Computed values

When Pd at the Co position in Co1 Mo1 Ru10 [R-3] (1 in 4) is calculated with DFT (PBEsol), the substitutional energy is 0.00 eV. We ran PET-OMat-S (machine-learned potential) on Mg at the Ir position in D019 WIr$_3$ (1 in 18) and found that its substitutional energy is 0.88 eV. We ran r2SCAN meta-GGA on Zr substituting for Sc (site 2 of 4) in YSc4InN6 [Pm] (1 in 16) and found that its substitutional energy is 0.22 eV. We ran HSE06 hybrid DFT on I at the Te position (4-fold site) in Cl1 In1 K6 Te4 [P6$_3$mc] (1 in 8) (remark: doubtful: it includes the strain energy of another functional's geometry) and found that its substitutional energy is 0.39 eV. We ran HSE06 hybrid DFT on substitutional Ta in hcp Ag (1 in 36) (remark: doubtful: it includes the strain energy of another functional's geometry) and found that its substitutional energy is 2.59 eV. When Bi at the Nb position in monoclinic InNbO$_4$ (1 in 4) is calculated with BLYP (remark: doubtful: it includes the strain energy of another functional's geometry), the substitutional energy is 8.46 eV. When Fe substituting for Pt (next to 3 Hf, 1 In and 8 Pt) in HfPt4In [P21/m] (1 in 16) is calculated with r2SCAN meta-GGA, the substitutional energy is 0.97 eV. When Pb at the Cu position in Ca1 Cu1 Sc1 Se3 [Cmcm] (1 in 6) is calculated with DFT-LDA (remark: doubtful: it includes the strain energy of another functional's geometry), the substitutional energy is 3.14 eV. We ran vdW-DF2 on Ge at the Bi position (8-fold site) in Bi5 La3 Mg1 [P6$_3$/mcm] (1 in 20) (remark: doubtful: it includes the strain energy of another functional's geometry) and found that its substitutional energy is 0.58 eV. When Mn at the Al position in Al1 B2 [P6/mmm] (1 in 24) is calculated with DFT-LDA (remark: doubtful: it includes the strain energy of another functional's geometry), the substitutional energy is -0.38 eV. We ran vdW-DF-cx on Ni at the Fe position in Au1 Fe1 Zn1 [P4/nmm] (1 in 8) (remark: doubtful: it includes the strain energy of another functional's geometry) and found that its substitutional energy is -0.44 eV. When La at the Ba position in Ba2 Bi1 O6 Ta1 [R-3] (1 in 8) is calculated with r2SCAN+D3(BJ), the substitutional energy is 0.24 eV. We ran HSE06 hybrid DFT on Zn at the Co position in Al1 Co1 Ir1 Mg1 [F-43m] (1 in 8) (remark: doubtful) and found that its substitutional energy is -3.15 eV. We ran AM05 on Sb at the Sn position in Al1 La9 Sn2 [P4/mmm] (1 in 4) (remark: doubtful: it includes the strain energy of another functional's geometry) and found that its substitutional energy is -0.52 eV. When Sb substituting for Te in Ca4BiTe2Br [I4/mmm] (1 in 10) is calculated with MACE-MPA-0+D3(BJ) (machine-learned potential), the substitutional energy is 1.34 eV. We ran rVV10 on Cl substituting for Se (site 1 of 2) in Nb2MoSe2Te4 [P3m1] (1 in 8) (remark: doubtful: the cells may differ in a second way, such as a distortion that only some of them made, so their differences needn't come from the stated change) and found that its substitutional energy is 0.21 eV. We ran HSE06 hybrid DFT on Se at the P position (site 1 of 2) in Ir2 La1 O2 P2 Y1 [P4mm] (1 in 8) and found that its substitutional energy is 0.80 eV. We ran DFT-LDA on Hg at the Na position in rhombohedral NaNbO$_3$ [R3c] (1 in 8) (remark: doubtful: it includes the strain energy of another functional's geometry) and found that its substitutional energy is 4.46 eV. When Pb at the Ge position in Cd1 Cu2 Ge1 Se2 Te2 [C2] (1 in 4) is calculated with PET-OMAD-S (machine-learned potential), the substitutional energy is 0.42 eV. When Ag at the Au position in Au1 Ge1 La1 Zn2 [I4mm] (1 in 5) is calculated with DFT (PBEsol), the substitutional energy is 0.79 eV. We ran r2SCAN meta-GGA on Bi at the Te position (site 5 of 5) in Hg4 Mg1 Te5 [Cm] (1 in 15) and found that its substitutional energy is 1.54 eV. When Cd at the Mg position in Mg2 Rh1 [I4/mcm] (1 in 16) is calculated with AM05 (remark: doubtful: it includes the strain energy of another functional's geometry), the substitutional energy is 0.26 eV. When Ti at the Zr position in Cu1 Pd2 Zr1 [Pmmn] (1 in 8) is calculated with r2SCAN+SOC (remark: doubtful: it includes the strain energy of another functional's geometry), the substitutional energy is 0.50 eV. When Bi substituting for S in Rb2Pt3S4 [Fmmm] (1 in 16) is calculated with AM05 (remark: doubtful: it includes the strain energy of another functional's geometry), the substitutional energy is 1.85 eV. We ran DFT (PBEsol) on Ga at the Sb position in Sb2 Se2 Te1 [R-3m] (1 in 26) (remark: doubtful: it includes the strain energy of another functional's geometry) and found that its substitutional energy is -0.04 eV. We ran HSE06 hybrid DFT on B substituting for C (site 2 of 3) in Nb8C3N5 [Amm2] (1 in 6) and found that its substitutional energy is 1.45 eV. When Ga at the Ca position in Al2 Ca1 O4 [P2$_1$/m] (1 in 4) is calculated with r2SCAN meta-GGA (remark: doubtful: it includes the strain energy of another functional's geometry), the substitutional energy is 5.71 eV. When As at the Ag position in α′-Ag$_3$In (1 in 24) is calculated with r2SCAN meta-GGA (remark: doubtful), the substitutional energy is 0.54 eV. When Bi substituting for Sb in Mn2Pd4SnSb [R-3m] (1 in 4) is calculated with DFT (PBEsol), the substitutional energy is 0.65 eV. We ran HSE06 hybrid DFT on Se at the As position (site 3 of 4) in As4 Ga5 In1 N2 [Pm] (1 in 8) (remark: doubtful: it includes the strain energy of another functional's geometry) and found that its substitutional energy is -0.39 eV. We ran r2SCAN+D3(BJ) on Na substituting for Ga (site 1 of 2) in GaSe [P-6m2] (1 in 16) and found that its substitutional energy is 0.83 eV. When Bi at the Sn position (site 3 of 5) in Si1 Sn1 [C2] (1 in 15) is calculated with r2SCAN+SOC (remark: doubtful: it includes the strain energy of another functional's geometry), the substitutional energy is 1.00 eV.